| Compound | Case | Functional | Remark | Result |
|---|---|---|---|---|
| GeS2 glass | reaction Ge-S + H2O → Ge-OH + H-S of one molecule with one Ge-S bond, one scissile bond of 2.15 Å selected for a low-lying transition state, with 3 S around the target Ge and 2 Ge around the leaving S, whose other bond is at 105° to it | r²SCAN on r²SCAN+rVV10 geometries | the same calculation in r2SCAN+rVV10 missed its lab check on reaction energies; a learned potential made the glass; the attacked bond doesn't fully break | energy of reaction from the separated gas molecule and glass, negative when energetically favored -0.63 eV |
| splitting of CHCHCHCHCHC* into CHCHCH* + CHCHC* on the mixed nitrogen/titanium-terminated TiN(100) surface | - | harmonic transition-state theory on optB88-vdW//rev-vdW-DF2 | the same calculation in rev-vdW-DF2 missed its lab check on barriers; the saddle has no imaginary mode on a rigid slab | log10 of the forward rate coefficient in s⁻¹ at 200 °C -7.0; log10 of the forward rate coefficient in s⁻¹ at 300 °C -3.6; log10 of the forward rate coefficient in s⁻¹ at 400 °C -1.2; log10 k_b (s⁻¹ per site, unit coverages) at 300 °C 5.9 |
| calcium-doped HfO2, monoclinic P21/c polymorph, 9.38% cation-site substitution, 4.69% of O sites vacant as compensation | unstressed, disorder represented by a single Hf29Ca3O61 quasirandom cell | DFT (PBEsol) | not checked against measurements | smallest of the three pseudocubic lattice parameters 5.139 angstrom; intermediate pseudo-cubic cell parameter 5.193 angstrom; largest pseudocubic lattice parameter 5.290 angstrom |
| Ti(N(CH3)2)4 adsorbed on Si-terminated C54-TiSi2(111) precovered with 8.8 Si per nm² | surface cell area 1.82 nm² | rev-vdW-DF2 | the search may have missed a lower arrangement of the layer | q_Bader(ads) -0.09 e; Δφ on adsorption -1.03 eV; highest harmonic wavenumber of the adsorbate 3026 cm⁻¹ |
| gas-phase dissociative ionization e⁻ + SiCl3(NEt2) → SiCl3 + NEt2⁺ (rearranged) + 2 e⁻ | - | PBE0-D3(BJ)//ωB97X-D3(BJ) | not checked against measurements | thermochemical threshold at 0 K 9.10 eV |
| 2×1-reconstructed Si(100) slab with both atoms of every dimer singly H-terminated | C atom (in C8H11O2Si; bonded to H and 2 C; one of 5 alike) of the adsorbed product of the step Si-H* + SiPh(OMe)3 → Si-SiPh(OMe)2* + MeOH, adsorbate coverage of 0.85 per nm² | HSE06 ΔSCF on r²SCAN+rVV10 geometries | its lab check passed, but had no case like this; the product may have lower forms; less sure, as electrons probably drifted into a level that the hole pulls down | C 1s core ionization energy (relative to the vacuum level of the surface with no adsorbate, calibrated using one experimental peak) 289.32 eV |
| CH2C(O)CC(CH)O* dissociation into CH2C(O)CCO* and CH* on Ir(211) | - | RPBE//rev-vdW-DF2 | not checked against measurements | reaction energy at infinite separation of the adsorbed species -0.26 eV |
| free pair of neutral cobalt and technetium atoms | lowest-lying state found, central collision (b = 0), energy in the centre-of-mass frame | scalar-relativistic LDA | not checked against measurements | internuclear separation at closest approach for E = 1000 eV 0.599 angstrom; internuclear separation at closest approach for E = 3000 eV 0.422 angstrom |
| aqueous [PbCl4(H2O)]²⁻ | roughly square pyramidal, singlet | ωB97M-V/SMD//B3LYP-D4 with no outer waters | - | IAO charge on Pb 0.96 e; average IAO charge per Cl ligand -0.74 e; q_IAO(H2O ligand) 0.01 e; IAO partial charge of the most positively charged hydrogen atom 0.389 e |
| InGaZnO4 in the amorphous phase | In atom (bonded to 5 O; 3.18 Å from the defect) at an O vacancy holding one H (charge -1; as H on metal; the missing O was bonded to 1 In, 1 Ga and 1 Zn; nearest metals In at 1.8 Å, Zn at 1.9 Å, Ga at 2.1 Å, In at 2.7 Å and In at 3.5 Å) | r2SCAN meta-GGA | such values missed their lab check, which had only other elements; a learned potential made the glass; it may ionize in a larger cell; metals trap two of the electrons, and in HSE06 such forms are almost never as stable as charge +1 | ¹¹⁵In quadrupolar coupling constant C_Q -155 MHz; η (EFG) 0.45 |
| splitting of Al(CH2CHCH2)(C2H5)2* into Al(C2H5)2* + CH2CHCH2* on the mixed aluminum/rhodium-terminated RhAl(110) surface | - | harmonic transition-state theory on r²SCAN+rVV10//rev-vdW-DF2 | the same calculation in rev-vdW-DF2 missed its lab check on barriers | log10 of the forward rate coefficient in s⁻¹ at 200 °C 11.2; log10 of the forward rate coefficient in s⁻¹ at 300 °C 11.5; log10 of the forward rate coefficient in s⁻¹ at 400 °C 11.8; log10 k_b (s⁻¹ per site, unit coverages) at 300 °C 7.5; reactive sticking coefficient at 300 °C (log10) 0.0 |
| gas-phase EI fragmentation pathway ZrCl(NH2) + e⁻ → [ZrCl]⁺ + NH2 + 2e⁻ | - | ωB97M-V//ωB97X-D3(BJ) | not checked against measurements; a ground state's spin is unsure | thermochemical threshold at 0 K 10.98 eV |